Calculated properties

r²SCAN+rVV10 predicts that a 2D sheet of Ti2CTe2 [I4/mmm] (1-layer) has a cleavage energy E_cl of 0.4 J/m².
PBE+D3(BJ) predicts that a sheet of α-SnO [P4/nmm] (1 layer) has a cleavage energy E_cl of 0.5 J/m².
LDA gives a 2D sheet of CdI2-type TiTe2 (1-layer) a cleavage energy E_cl of 0.4 J/m².
PBE+D3(BJ) gives a 2D sheet of HfVS4 [P2/m] (thickness of 2 layers) a cleavage energy E_cl of 0.5 J/m².
rev-vdW-DF2 predicts that a 2D sheet of BiSbSeTe2 [P2/m] (1-layer) (remark: doubtful: the k-mesh, or the interpolation on it, may be too coarse) has a cleavage energy E_cl of 0.3 J/m².
PBE+D3(BJ) gives a 2D sheet of H3OF [Pnma] (thickness of 2 layers) a cleavage energy E_cl of 0.2 J/m².
LDA gives a sheet of GeBi2Te4 [R3m] (2 layers) a cleavage energy E_cl of 0.4 J/m².
PBE+D3(BJ) predicts that a 2D sheet of HfNbS4 [P2/m] (1-layer) has a cleavage energy E_cl of 0.5 J/m².
LDA predicts that a 2D sheet of YBiSSe2 [R3m] (thickness of 2 layers) has a cleavage energy E_cl of 0.4 J/m².
MACE-MPA-0+D3(BJ) (machine-learned potential) gives a 2D sheet of SnSSe [P-3m1] (thickness of 2 layers) a cleavage energy E_cl of 0.4 J/m².
r²SCAN+D3(BJ) predicts that a 2D sheet of CdI2-type H2ZnO2 (thickness of 3 layers) has a cleavage energy E_cl of 0.7 J/m².
r²SCAN+rVV10 predicts that a sheet of WMo3O12 [Amm2] (2 layers) has a cleavage energy E_cl of 0.4 J/m².
MACE-MPA-0+D3(BJ) (machine-learned potential) predicts that a sheet of Sn3S2Se4 [C2/m] (2 layers) has a cleavage energy E_cl of 0.4 J/m².
r²SCAN+D3(BJ) predicts that a 2D sheet of As2Se3 [C2/m] (1-layer) has a cleavage energy E_cl of 0.4 J/m².
r²SCAN+D3(BJ) predicts that a sheet of Sb2Se2Te [R3m] (2 layers) has a cleavage energy E_cl of 0.4 J/m².
r²SCAN+rVV10 gives a sheet of MoO3-II [P21/m] (2 layers) a cleavage energy E_cl of 0.4 J/m².
PET-OMat-S+D3(BJ) (machine-learned potential) predicts that a 2D sheet of Sn2S3Se [Pmn2_1] (thickness of 2 layers) has a cleavage energy E_cl of 0.3 J/m².
PBE+D3(BJ) gives a 2D sheet of ReSSe [P-3m1] (thickness of 4 layers) a cleavage energy E_cl of 0.8 J/m².
PET-MAD-S 1.6+D3(BJ) (machine-learned potential) gives a 2D sheet of Bi5SbTe9 [Cm] (thickness of 2 layers) a cleavage energy E_cl of 0.3 J/m².
PET-MAD-S 1.6+D3(BJ) (machine-learned potential) gives a 2D sheet of CdI2-type PtO2 (thickness of 2 layers) a cleavage energy E_cl of 0.4 J/m².
rev-vdW-DF2 predicts that a 2D sheet of MoSeTe [C2/m] (1-layer) has a cleavage energy E_cl of 0.4 J/m².
PET-OMAD-S+D3(BJ) (machine-learned potential) gives a sheet of InGaSSe [R3m] (4 layers) a cleavage energy E_cl of 0.5 J/m².
PBE+D3(BJ) predicts that a 2D sheet of In2GaSe2S [Cm] (1-layer) has a cleavage energy E_cl of 0.3 J/m².
SevenNet-l3i5+D3(BJ) (machine-learned potential) predicts that a 2D sheet of Zn2PBr [P3m1] (thickness of 4 layers) has a cleavage energy E_cl of 0.3 J/m².
PBE+D3 predicts that a sheet of ε-InSe [P-6m2] (2 layers) has a cleavage energy E_cl of 0.3 J/m².
r²SCAN+D3(BJ) predicts that a 2D sheet of TaWMo2S8 [Cm] (thickness of 2 layers) has a cleavage energy E_cl of 0.5 J/m².
PBE+D3(BJ) gives a 2D sheet of ScBi2SbTe6 [Cm] (1-layer) a cleavage energy E_cl of 0.4 J/m².
PBE+D3(BJ) predicts that a 2D sheet of Y2GeI2 [R-3m] (thickness of 2 layers) has a cleavage energy E_cl of 0.3 J/m².
rev-vdW-DF2 predicts that a 2D sheet of Cr2Cl3Br3 [R3] (1-layer) has a cleavage energy E_cl of 0.2 J/m².
PET-OMat-S+D3(BJ) (machine-learned potential) gives a 2D sheet of CuCl [P4_2/ncm] (thickness of 3 layers) a cleavage energy E_cl of 0.3 J/m².
PET-MAD-S 1.6+D3(BJ) (machine-learned potential) gives a 2D sheet of BiSb3Se4Te2 [Pm] (thickness of 2 layers) a cleavage energy E_cl of 0.3 J/m².
PBE+D3(BJ) predicts that a sheet of MgAu2SiS4 [Pmn21] (1 layer) has a cleavage energy E_cl of 0.5 J/m².